First-principles data

rev-vdW-DF2 gives CuCl(ads) on θ-CuAl₂(001) (Al-term., 5.5 Cl/nm² preadsorbed) (1.46 nm² surface supercell) (remark: the layer rearranges into a higher form than its reference, and a lower one may exist) a shortest bond from adsorbate Cu to surface Cu of 2.40 Å, a shortest bond from adsorbate Cu to surface Al of 2.45 Å, a shortest bond from adsorbate Cl to surface Al of 2.36 Å and a Cu-Cl bond length within the adsorbate of 2.25 Å.

vdW-DF2 predicts that (hexafluoroacetylacetonato)(vinyltrimethylsilane)copper adsorbed on bare Cu(111) (coverage 0.67 per nm², intact) (remark: partly dissociated, with a bond stretched by over 18%) has a shortest bond from adsorbate Cu to surface Cu of 2.56 Å.